First-principles data

With PBE, we obtain for In<sub>2</sub>BAsSb<sub>2</sub> (space group P3m1) (remark: doubtful) a stiffness matrix element C11 of 56.45 GPa, a stiffness matrix element C12 of 50.95 GPa, a stiffness matrix element C13 of 31.16 GPa, a stiffness matrix element C33 of 106.5 GPa, a stiffness matrix element C44 of 21.25 GPa and a G<sub>H</sub> of 13.87 GPa. Calculations on t-Te (+1.5% [11-20] uniaxial strain, lateral dimensions fixed) with PBE+D3(BJ) yield a nearest-neighbor distance averaged over all atoms of 2.932 Å, a shortest Te–X distance (X in the first shell) of 2.932 Å and a maximum first-shell bond length around tellurium of 2.936 Å.